{"formula": "the gas-phase reaction cyclo[C(CH2CH3)CH2CH2CH2CH2CH] → cyclo[C(CHCH2)CH2CH2CH2CH2CH] + H2", "xc": "ωB97M-V//PBE0-D3(BJ)", "remark": "not checked against measurements", "reaction enthalpy at 298 K [kJ/mol]": 118.2}
{"formula": "gas-phase reaction cyclo[CH(SiH3)CHCHCHCH] → CpH + SiH2", "xc": "CCSD(T)//PBE0-D3(BJ)", "remark": "not checked against measurements", "reaction enthalpy at 298 K [kJ/mol]": 239.7}
{"formula": "gas-phase reaction Ni(CH2CHCH2)2 + HCl → Ni(CH2CHCH2)Cl + CH3CHCH2", "xc": "PBE0-D3(BJ)//ωB97X-D3(BJ)", "remark": "the same calculation in ωB97M-V missed its lab check on transition metals' reaction enthalpies", "reaction enthalpy at 298 K [kJ/mol]": -20.2}
{"formula": "the gas-phase reaction AlH2Br → AlH + HBr", "xc": "ωB97M-V//PBE0-D3(BJ)", "remark": "not checked against measurements", "reaction enthalpy at 298 K [kJ/mol]": 269.1, "Gibbs energy of reaction at 298 K and 1 bar [kJ/mol]": 233, "Gibbs energy of reaction at 500 K and 1 bar [kJ/mol]": 208, "Gibbs energy of reaction at 700 K and 1 bar [kJ/mol]": 184}
{"formula": "gas-phase reaction CoF2 → CoF + F", "xc": "ωB97M-V//PBE0-D3(BJ) in PySCF", "remark": "spin-contaminated", "reaction enthalpy at 298 K [kJ/mol]": 510.7}
{"formula": "the gas-phase ligand exchange Ti(N(CH3)2)3Cp + BH3 → TiH(N(CH3)2)2Cp + BH2N(CH3)2", "xc": "PBE0-D3(BJ)//ωB97X-D3(BJ)", "remark": "not checked against measurements", "reaction enthalpy at 298 K [kJ/mol]": -96.7}
{"formula": "gas-phase reaction SiH3N(C(CH3)(NCH(CH3)2))(CH(CH3)2) → SiHN(C(CH3)(NCH(CH3)2))(CH(CH3)2) + H2", "xc": "optB88-vdW//PBE0-D3(BJ)", "remark": "not checked against measurements", "reaction enthalpy at 298 K [kJ/mol]": 86.7}
{"formula": "bimolecular oxidative-addition reaction between Co(CH2CHCH2)(CO)2(g) and Si2H6(g) producing Co(CH2CHCH2)(SiH3)2(CO)2(g)", "xc": "PW6B95-D3(BJ)//ωB97X-D3(BJ)", "remark": "the same calculation in ωB97M-V missed its lab check on transition metals' reaction enthalpies; the bond is only partly broken in the product", "reaction enthalpy at 298 K [kJ/mol]": -53.8}
{"formula": "gas-phase ligand exchange Ir(CH2CHCHCH2)Cp + AlH3 → IrH(CH2CHCHCH2) + AlH2Cp", "xc": "ωB97M-V//ωB97X-D3(BJ)", "remark": "not checked against measurements", "reaction enthalpy at 298 K [kJ/mol]": 164.3, "Gibbs energy of reaction at 100 °C and 1 bar [kJ/mol]": 145.0, "Gibbs energy of reaction at 200 °C and 1 bar [kJ/mol]": 139.8, "Gibbs energy of reaction at 300 °C and 1 bar [kJ/mol]": 134.5, "Gibbs energy of reaction at 400 °C and 1 bar [kJ/mol]": 129.3}
{"formula": "gas-phase reaction Ti(vinyl)(OMe)3 → TiH(OMe)3 + C2H2", "xc": "PBE0-D3(BJ)", "remark": "not checked against measurements", "reaction enthalpy at 298 K [kJ/mol]": 196.6, "reaction entropy at 298 K and 1 bar [J/(mol K)]": 135}
{"formula": "the gas-phase ligand exchange RhCl3 + AlH3 → RhHCl2 + AlH2Cl", "xc": "ωB97M-V//ωB97X-D3(BJ)", "remark": "not checked against measurements; a ground state's spin is unsure", "reaction enthalpy at 298 K [kJ/mol]": -186.2, "Gibbs energy of reaction at 100 °C and 1 bar [kJ/mol]": -197.7, "Gibbs energy of reaction at 200 °C and 1 bar [kJ/mol]": -200.9, "Gibbs energy of reaction at 300 °C and 1 bar [kJ/mol]": -204.1, "Gibbs energy of reaction at 400 °C and 1 bar [kJ/mol]": -207.4}
{"formula": "the gas-phase reaction MoCl5 + H2O → MoCl4(OH) + HCl", "xc": "ωB97M(2)//PBE0-D3(BJ)", "remark": "not checked against measurements", "reaction enthalpy at 298 K [kJ/mol]": -5.4}
{"formula": "gas-phase reaction Mo(NEtMe)6 + NH3 → Mo(NH2)(NEtMe)5 + HNEtMe", "xc": "ωB97M(2)//PBE0-D3(BJ)", "remark": "not checked against measurements", "reaction enthalpy at 298 K [kJ/mol]": 10.4}
{"formula": "the gas-phase reaction Ru(C6H6) + Si(OH)(NH2)3 → RuH(OSi(NH2)3)(C6H6)", "case": "second reactant: a molecular model of a silanol on nitride; surface modeled: silicon nitride", "xc": "PBE0-D3(BJ)//ωB97X-D3(BJ) (ωB97X-V for some structures)", "remark": "not checked against measurements", "reaction enthalpy at 298 K [kJ/mol]": -145.4}
{"formula": "gas-phase ligand exchange AlH(CH3)2 + AlH3 → AlH2(CH3) + AlH2(CH3)", "xc": "r2SCAN-D4//ωB97X-D3(BJ)", "remark": "not checked against measurements", "reaction enthalpy at 298 K [kJ/mol]": -0.4}
{"formula": "gas-phase reaction cyclo[C(CH(CH3)2)CH2CH2CH(CH3)CH2CH] → cyclo[C(CH(CH3)2)CH2CH2CH(CH3)CHCH] + H", "xc": "ωB97M(2)//PBE0-D3(BJ)", "remark": "not checked against measurements", "reaction enthalpy at 298 K [kJ/mol]": 353.1}
{"formula": "gas-phase reaction Hf(MeCp)(NMe2)3 → Hf(MeCp)H(NMe2)2 + MeN=CH2", "xc": "ωB97M-V//PBE0-D3(BJ)", "remark": "not checked against measurements", "reaction enthalpy at 298 K [kJ/mol]": 177.4, "Gibbs energy of reaction at 298 K and 1 bar [kJ/mol]": 127, "Gibbs energy of reaction at 500 K and 1 bar [kJ/mol]": 91, "Gibbs energy of reaction at 700 K and 1 bar [kJ/mol]": 54}
{"formula": "the gas-phase oxidative addition IrCp + SiH4 → IrH(SiH3)Cp", "xc": "PBE0-D3(BJ)//ωB97X-D3(BJ)", "remark": "the same calculation in ωB97M-V missed its lab check on transition metals' reaction enthalpies; strong spin-orbit coupling is left out", "reaction enthalpy at 298 K [kJ/mol]": -302.4}
{"formula": "HfF4 + Zn(C2H5)2 → Hf(C2H5)F3 + Zn(C2H5)F (gas-phase ligand exchange)", "xc": "CCSD(T)//ωB97X-D3(BJ)", "remark": "not checked against measurements", "reaction enthalpy at 298 K [kJ/mol]": 106.2}
{"formula": "addition reaction MoO2Cl2 + H2O → MoO(OH)2Cl2 in the gas phase", "xc": "r2SCAN-D4//ωB97X-D3(BJ)", "remark": "not checked against measurements", "reaction enthalpy at 298 K [kJ/mol]": -9.8}
{"formula": "gas-phase ligand exchange SiH2Cl2 + SiH2Cl2 → SiHCl3 + SiH3Cl", "xc": "PW6B95-D3(BJ)//ωB97X-D3(BJ)", "remark": "not checked against measurements", "reaction enthalpy at 298 K [kJ/mol]": 0.2}
{"formula": "gas-phase oxidative addition Rh(EtCp) + NH3 → RhH(EtCp)(NH2)", "xc": "PBE0-D3(BJ)//ωB97X-D3(BJ)", "remark": "the same calculation in ωB97M-V missed its lab check on transition metals' reaction enthalpies", "reaction enthalpy at 298 K [kJ/mol]": -126.8}
{"formula": "gas-phase reaction MoCl4 + HCOOH → Mo(HCOO)Cl3 + HCl", "xc": "PBE0-D3(BJ)//ωB97X-D3(BJ)", "remark": "the same calculation in ωB97M-V missed its lab check on transition metals' reaction enthalpies", "reaction enthalpy at 298 K [kJ/mol]": 19.3}
{"formula": "gas-phase reaction Pt(CH3)2(cod) → Pt(CH3)2 + cod", "case": "cod: 1,5-cyclooctadiene", "xc": "RPBE//PBE0-D3(BJ)", "remark": "not checked against measurements", "reaction enthalpy at 298 K [kJ/mol]": 143.1}